Within r2SCAN meta-GGA, SnPt6Sc (P4/mmm, #123) is found to have a resistivity–mean free path product along the worst axis of 17.0 ×10⁻¹⁶ Ω m². (NH4)4Rh(NO3)Cl6 (R32) was studied in r2SCAN+rVV10, where its effective mass of electrons equals 1.90 m0. KNpO3 (Pnma) was studied in r2SCAN meta-GGA, where its electron effective mass m_n* (density of states) equals 1.9 m0, its effective conduction band density of states (300 K) equals 6.3e+19 cm^-3, its separation between the lowest conduction band and the next one of the same spin equals 0.00 eV, its energy distance to the bottom of the conduction band of opposite spin equals 0.46 eV, its m_h* equals 11 m0 and its valence-band density-of-states effective mass equals 11 m0. Within HSE06 hybrid DFT, UCs2O2Se2 (C2/m, #12) is found to have a calculated min. direct gap of 2.36 eV, a calculated band gap with SOC of 1.98 eV and a calculated lowest direct bandgap including spin-orbit interaction of 2.01 eV. Au2CuSr2 (C2/m, #12) was studied in r2SCAN meta-GGA, where its reflectance dip wavelength equals 460 nm and its minimum reflectance of the dip equals 42 %. Within r2SCAN meta-GGA, 193Ir Mössbauer spectroscopy of Al6IrSi2 (P-62m, #189) is found to have an Ir Mössbauer isomer shift with respect to iridium metal of 1.11 mm/s. Pa2In2S5 (Cmce, #64) was studied in r2SCAN+rVV10, where its In 5s electron count per atom (filled states) equals 1.8, its centre of gravity of the occupied In 5s states with respect to the Fermi energy equals -3.86 eV, its In 5p electron count per atom (filled states) equals 0.9, its Pa 6d electron count per atom (filled states) equals 2.5, its Pa 5f electron count per atom (filled states) equals 1.7 and its centre of gravity of the occupied Pa 5f states with respect to the Fermi energy equals -1.90 eV. Au2PdBa8 (C2/m, #12) was studied in r2SCAN meta-GGA, where its minimum barium–palladium bond distance d_min equals 3.14 angstrom and its minimum barium–gold bond distance d_min equals 3.29 angstrom. RuZnTeO6 (P4_2nm, #102) was studied in r2SCAN meta-GGA, where its Te 5p electron count per atom (filled states) equals 1.3, its normalized first moment of the occupied Te 5p projected density of states about the VBM equals -6.83 eV, its O 2p electron count per atom (filled states) equals 5.0 and its normalized first moment of the occupied O 2p projected density of states about the VBM equals -4.08 eV. Zn2Al7 (P-31m) was studied in r2SCAN meta-GGA (remark: metallic, and in good metals electrons carry most of the heat), where its Pugh's ductility index (B/G) equals 2.57, its longitudinal wave speed c_L equals 6.08 km/s, its transverse elastic wave velocity v_t equals 3.08 km/s, its Debye sound velocity v_D equals 3.45 km/s, its θ_Debye equals 410 K and its κ_min equals 1.1 W/mK. Within r2SCAN meta-GGA, SnFeW (F-43m, #216) is found to have a bulk modulus B of 203 GPa. Within r2SCAN+rVV10, GaSiTe3 (C2/m, #12) is found to have an energy above the hull (EAH) of 102 meV atom⁻¹, an atomization energy per atom of 3.21 eV/atom, a crystallographic density D_x of 5.18 g/cc and a formation energy with SOC of -0.132 eV/atom. Zn2Ru2Y2C (C2/m, #12) was studied in r2SCAN meta-GGA, where its interband contribution to ε_2 at 3 eV equals 13 and its interband contribution to ε_2 at 5 eV equals 6.6. Sc6GeAs3S2 (C2/m, #12) was studied in r2SCAN meta-GGA, where its absorption cross section per unit volume of a small sphere in water from 400 to 700 nm equals 14 μm²/μm³ and its absorption cross section per unit volume of a small sphere in water from 700 to 1350 nm equals 7.2 μm²/μm³. Within r2SCAN meta-GGA, Al4Rh3Fe (P4/mmm, #123) is found to have a rigidity modulus of 111 GPa, an elastic modulus (E) of 279 GPa, a Poisson coefficient of 0.25, a crystallographic density D_x of 7.58 g/cc, a K of 189 GPa and an elastic anisotropy (universal index) of 0.07. ThLi2Rb2O4 (C2/m, #12) was studied in r2SCAN meta-GGA, where its ΔH_f equals -2.5 eV/atom.